First-principles data

- (01-12) MoTaCN surface (P3m1): r²SCAN γ_surf 3.33 J m-2
- (10-10) Nb19Ge5 surface (P-3): r²SCAN γ_surf 2.11 J m-2
- (112) SrLiO surface (P4/nmm): PBEsol (remark: perhaps lowered by a distortion) γ_surf 0.55 J m-2
- (031) AlGe2Si2As surface (Imm2): r²SCAN (remark: may be polar) γ_surf 1.26 J m-2
- (120) Zr13Mg4O30 surface (P-1): r²SCAN γ_surf 0.97 J m-2
- (010) ordered Hg1.5Cd0.5GaSCl3 surface (P-1): r²SCAN (remark: perhaps lowered by a distortion) γ_surf 0.15 J m-2
- (21-30) Al3FeN4 surface (P63mc): PBEsol γ_surf 2.02 J m-2
- (110) Al3Tl4Si3O12F surface (P-43n): r²SCAN (remark: may be polar) γ_surf 1.24 J m-2
- Fe2Ni (P-3m1), (10-10) surface: r²SCAN γ_surf 2.37 J m-2
- (211) Pt13Ni3 surface (Amm2): r²SCAN γ_surf 1.84 J m-2
- (021) MgBr2·6H2O surface (C2/m): r2SCAN+rVV10 (remark: perhaps lowered by a distortion) γ_surf 0.23 J m-2
- (100) AuAgLi4Sb2 surface (P-4m2): r²SCAN γ_surf 0.49 J m-2
- (01-12) MgBa2F6 surface (P-3m1): r²SCAN γ_surf 0.57 J m-2
- (102) SnZnRu4Ta2 surface (I41/amd): r²SCAN γ_surf 2.48 J m-2
- (001) ordered In0.2Al0.8As surface (I-4m2): r2SCAN+rVV10 γ_surf 1.04 J m-2
- (0001) Zn4Au3Rb3 surface (P-3m1): r²SCAN γ_surf 0.28 J m-2
- (100) Ga5SrSi surface (P4/mmm): r²SCAN γ_surf 0.34 J m-2
- (111) TcReW2 surface (Fm-3m): PBEsol γ_surf 3.37 J m-2
- (10-13) WSe2 surface (P-6m2): r2SCAN+rVV10 (remark: may be polar) γ_surf 1.19 J m-2
- BeMoO4 (F-43m), (213) surface: r²SCAN γ_surf 0.44 J m-2
- (211) In4ZnAg surface (I422): r²SCAN γ_surf 0.54 J m-2
- (11-21) CrB2 surface (P63/mmc), spin-unpolarized: r²SCAN γ_surf 3.01 J m-2
- (100) TaZrPbTlO6 surface (Aem2): r²SCAN (remark: perhaps lowered by a distortion) γ_surf 0.84 J m-2
- (001) PbTlK surface (P4/nmm): r²SCAN γ_surf 0.13 J m-2